Calculated properties

r²SCAN predicts that Au2BaCa2 (Cmc21) has a modulus of elasticity in shear of 10.5 GPa, an elastic modulus (E) of 28.2 GPa, a Poisson's ratio ν of 0.34, a crystallographic density Dx of 6.41 g/cm^3, an inverse volume compressibility of 28.7 GPa and a universal elastic anisotropy index of 0.75. r²SCAN gives As3MnRh6Si (P-6m2) a bulk modulus of 203 GPa. r²SCAN predicts that Al3Ca2GaIr2 (Cm) has an optical reflectivity R at 450 nm of 43 %, an optical reflectivity R at 550 nm of 52 %, an optical reflectivity R at 633 nm of 62 % and an optical reflectivity R at 650 nm of 62 %. r²SCAN gives Sn3ZnZr5 (P63/mcm) an average Bader volume of Zr of 16.9 Å3, an average Bader volume of Zn of 19.4 Å3 and an average Bader volume of Sn of 29.3 Å3. r²SCAN predicts that GaNiRhTa (I-4m2) has a total DOS at the Fermi energy calculated with SOC of 0.13 per eV per atom. r2SCAN shifted to the HSE06 gap gives CaTa2O(P4O13)(P2O7) (C2/m) a direct absorption onset at α = 1 μm⁻¹ of 5.36 eV, a calculated blueshift of the absorption onset from the bandgap of 0.51 eV, a direct absorption onset at α = 10 μm⁻¹ of 5.68 eV, an α_dir(589 nm) of 0.00 per μm and an ideal PCE at 0.5 μm absorber thickness (direct transitions only) of 0.0 %. HSE gives BaAl2Se4 (I4/m) a calculated bandgap of 3.5 eV. r²SCAN predicts that C3Fe17Gd2 (R-3m) has a Gd 5d PDOS per atom integrated over occupied states of 2.4, a normalized first moment of the occupied Gd 5d projected density of states about EF of -2.86 eV, a Gd 4f PDOS per atom integrated over occupied states of 7.0, a normalized first moment of the occupied Gd 4f projected density of states about EF of -4.67 eV, a Fe 3d PDOS per atom integrated over occupied states of 6.7 and a normalized first moment of the occupied Fe 3d projected density of states about EF of -2.66 eV. r²SCAN gives CaGa2Pd2Y (P-3m1) an unscreened Drude plasma energy of 5.49 eV, a minimum unscreened ħω_p over polarizations of 4.15 eV, a lowest plasmon energy of 12.67 eV, a plasmonic FOM (−Re ε/Im ε) at 633 nm of 1.0, an opaque-surface solar absorptance α_sol of 33 % and a luminous transmittance T_lum for a 10 nm thin film of 47 %. r2SCAN+rVV10 shifted to the HSE06 gap predicts that C11H11FN2OS (P-1) has a direct absorption onset at α = 1 μm⁻¹ of 4.22 eV, a calculated blueshift of the absorption onset from the bandgap of 0.09 eV, a direct absorption onset at α = 10 μm⁻¹ of 4.75 eV, an α_dir(589 nm) of 0.00 per μm and an ideal PCE at 0.5 μm absorber thickness (direct transitions only) of 0.0 %. r²SCAN predicts that Ba2WO5 (Pnma) has an avg. Bader charge (Ba) of 1.61 e, an avg. Bader charge (W) of 3.07 e and an avg. Bader charge (O) of -1.26 e. r²SCAN predicts that AlCuPtZn (F-43m) has a total DOS at the Fermi energy calculated with SOC of 0.27 per eV per atom and a binding energy per atom relative to free atoms (SOC included) of 4.07 eV/atom. r2SCAN+rVV10 shifted to the HSE06 gap predicts that BaSSe2 (Cc) has a refractive index in the long-wavelength limit of 2.44, an ε_inf of 5.95, a refractive index n (λ = 589 nm) of 2.67, a Δn (long-wavelength limit) of 0.450, a birefringence (λ = 589 nm) of 0.612 and an Abbe's number of 7.1. r²SCAN gives Ag15Ca2In2 (R-3m) a resistivity–mean free path product along the worst axis of 16.3 ×10⁻¹⁶ Ω m². r2SCAN+rVV10 shifted to the HSE06 gap predicts that Ag2I4LiNa (I-4) has a direct absorption onset at α = 1 μm⁻¹ of 3.66 eV, a calculated blueshift of the absorption onset from the bandgap of 0.02 eV, a direct absorption onset at α = 10 μm⁻¹ of 4.62 eV, an α_dir(589 nm) of 0.00 per μm and an ideal PCE at 0.5 μm absorber thickness (direct transitions only) of 0.6 %. r2SCAN+U gives CoFeO8P2 (P21/m) a mean atomic volume of 11 A^3/atom. r2SCAN+rVV10 gives GaS2Te3Y6 (C2/m) a heat of formation of -1.7 eV/atom. r2SCAN+rVV10 predicts that AgBr6SbTl2 (P21/c) has a modulus of the antimony nuclear quadrupole coupling e²Qq/h of 11.6 MHz and a highest nuclear quadrupole resonance frequency of antimony of 3.42 MHz. r²SCAN predicts that Ir3Y4 (R-3m) has an electronic density of states at the Fermi level N(EF) of 0.45 per eV per atom. r²SCAN gives double perovskite La2MgO6Rh a La 5d PDOS per atom integrated over occupied states of 1.2, a mean energy of the filled lanthanum 5d states measured from the valence band edge of -3.56 eV, a La 4f PDOS per atom integrated over occupied states of 0.2, a mean energy of the filled lanthanum 4f states measured from the valence band edge of -2.60 eV, a Rh 4d PDOS per atom integrated over occupied states of 6.9 and a mean energy of the filled rhodium 4d states measured from the valence band edge of -3.38 eV. r²SCAN predicts that BaF (R-3m) has an average Bader volume of Ba of 42.6 Å3 and an average Bader volume of F of 17.5 Å3. r²SCAN gives antimony-121 Mössbauer spectra of FeSbV (F-43m) an isomer shift (IS) at the Sb site relative to InSb of 2.99 mm/s and a Sb Mössbauer quadrupole coupling constant e²qQ of 0.00 mm/s. r2SCAN+rVV10 shifted to the HSE06 gap predicts that C16H10BrNO3 (P-1) has a 589 nm refractive index along an indicatrix axis inclined at 34° to b of 1.56, a n(589 nm) at 47° from the a axis of 2.14 and a refractive index at 44° from [001] at a wavelength of 589 nm of 2.34. r²SCAN predicts that La3Sn4Zn4 (C2/m) has an unscreened Drude plasma energy of 2.53 eV, a minimum unscreened ħω_p over polarizations of 2.35 eV, a lowest plasmon energy of 13.00 eV, an opaque-surface solar absorptance α_sol of 47 %, a luminous transmittance T_lum for a 10 nm thin film of 21 % and a spectral extent of optical hyperbolicity of 0.00 eV. r²SCAN predicts that InSc2Y (P4/mmm) has an imaginary part of the interband dielectric function at 3 eV of 8.7 and an imaginary part of the interband dielectric function at 5 eV of 7.9. r²SCAN predicts that SrScPt2Zn (I-4m2) has a distance between the nearest platinum and zinc atoms of 2.67 Å, a distance between the nearest scandium and platinum atoms of 2.67 Å and a distance between the nearest strontium and platinum atoms of 3.27 Å. r²SCAN gives BaCrOsO6 (P312) a ΔE_hull of 76 meV per atom, a cohesive energy of 5.43 eV/atom, a crystallographic density Dx of 6.06 g/cm^3 and a formation enthalpy with spin-orbit coupling of -2.017 eV/atom. r2SCAN+rVV10 predicts that RbKSnSe3 (P-1) has a distance between the nearest tin and selenium atoms of 2.47 Å, a distance between the nearest potassium and selenium atoms of 3.28 Å and a distance between the nearest rubidium and selenium atoms of 3.46 Å. r²SCAN predicts that PdPt14Ru (P4/mmm) has an avg. Bader charge (Ru) of 0.60 e, an avg. Bader charge (Pd) of 0.18 e and an avg. Bader charge (Pt) of -0.06 e. r²SCAN predicts that Y2CoZn3 (Cm) has a max. atomic-sphere spin moment ms of 1.71 μB. r²SCAN gives AsCa2N3 (Cmce) an avg. Bader charge (Ca) of 1.51 e, an avg. Bader charge (As) of 2.16 e and an avg. Bader charge (N) of -1.73 e. r2SCAN+U gives CrO6SnSr2 (P4/mmm) an electron band mass of 21.00 m_e.